DFT results

## NiCuZn₂ (space group Pmmm)
r²SCAN results
density of electronic states g(E) within roughly 0.2 eV on either side of the Fermi level: 0.381 states/eV per atom

## Mg7ZnO8 (space group Cmmm), neutral Mg vacancy (site 3 of 3), 32-atom cell
LDA results
remark: doubtful: the moment doesn't fit the electron count, so bands are partly filled on this k-mesh
total spin magnetic moment of the cell: 1.277 μ_B
largest atomic spin magnetic moment: 0.151 μ_B

## PtPdAuIn(110) surface (space group Pmm2), 7.1 Å thin film
vdW-DF2 results
surface energy: 0.70 J m-2

## Zr₂Sn₂SeS₇, ultrathin sheet
HSE06 results
remark: doubtful: it includes the strain energy of another functional's geometry
alloy formation energy referenced to the corresponding ZrSnS₄ and ZrSnSe₄ sheets: -4.968 meV/atom